DFT results

[HSE06 hybrid DFT] N_O defect in a-Ga-Zn-O (Ga/Zn = 1/1), mean over 7 sites with 2 Ga + 1 Zn around the replaced O (remark: a learned potential made the glass; not checked against measurements, and a related check on crystals missed; a single hole may be bound too weakly): donor ionization energy (0/+) = 1.73 eV, (-/0) thermodynamic transition level below the conduction band edge = 1.17 eV, (0/+) thermodynamic transition level above the valence band edge = 1.23 eV, acceptor ionization energy (-/0) = 1.79 eV
[DD-PBE0] F on O's site in amorphous InGaZnO4 (cooled at 270 K/ps), at an O site originally bonded to Ga at 1.90 Å, Ga at 2.04 Å, In at 2.12 Å, In at 2.30 Å (remark: a learned potential made the glass; not checked against measurements; one site in one model; one of its charges may have a lower form; includes a lasting rearrangement of the glass): (-/+) thermodynamic transition level below the conduction band edge = -0.60 eV
[HSE06 hybrid DFT] interstitial O in amorphous Ga-Zn oxide (Ga:Zn = 2:1), at a site where it rests at charge 0 as a peroxide ion, with O bonded to Ga at 1.90 Å, and O bonded to Zn at 2.05 Å, Zn at 2.08 Å, Ga at 2.19 Å (remark: a learned potential made the glass; not checked against measurements, and a related check on crystals missed; a single hole may be bound too weakly; one site in one model; includes a lasting rearrangement of the glass): (-/0) thermodynamic transition level below the conduction band edge = 1.01 eV, (2-/-) thermodynamic transition level below the conduction band edge = 1.55 eV, acceptor ionization energy (-/0) = 2.15 eV, (2-/-) thermodynamic transition level above the valence band edge = 1.60 eV
[HSE06 hybrid DFT] V_O in a-In-Ga-Zn-O (In:Ga:Zn = 1:3:2), mean over 6 sites with 2 Ga + 1 Zn around the O site (remark: a learned potential made the glass; not checked against measurements; the RPA puts such levels lower in energy): (0/2+) thermodynamic transition level below the conduction band edge = 0.43 eV
[r2SCAN meta-GGA] F_O defect in amorphous In₂O₃, at an O site originally bonded to In at 2.12 Å, In at 2.12 Å, In at 2.18 Å, In at 2.25 Å (remark: a learned potential made the glass; not checked against measurements; one site in one model; one of its charges may have a lower form; the ion has left its site, so it's more like an interstitial near a neutral vacancy; in a larger cell the conduction band may take its electrons): (-/+) thermodynamic transition level below the conduction band edge = -1.81 eV
[HSE06 hybrid DFT] ScAl7N8 (Cm), Cl on N's site, an ordered alloy, on the 2a site with 4 Al neighbours at a mean 1.94 Å (remark: not converged with the cell's size; the host's gap may be too narrow): (-/0) thermodynamic transition level below the conduction band edge = 0.12 eV
[HSE06 (relaxed in HSE06)] F_O defect in a-Ga-Zn-O (Ga/Zn = 5/1), at an O site originally bonded to Ga at 1.85 Å, Ga at 1.85 Å, Ga at 1.89 Å (remark: a learned potential made the glass; not checked against measurements; one site in one model; one of its charges may have a lower form; the ion has left its site, so it's more like an interstitial near a neutral vacancy; it settled at another place or with other bonds): (-/+) thermodynamic transition level below the conduction band edge = 0.16 eV
[HSE06 hybrid DFT] oxygen vacancy (V_O) in amorphous indium gallium oxide with In:Ga = 1:5, mean over 15 sites with 3 Ga around the O site (remark: a learned potential made the glass; not checked against measurements; the RPA puts such levels lower in energy): (0/2+) thermodynamic transition level below the conduction band edge = -0.04 eV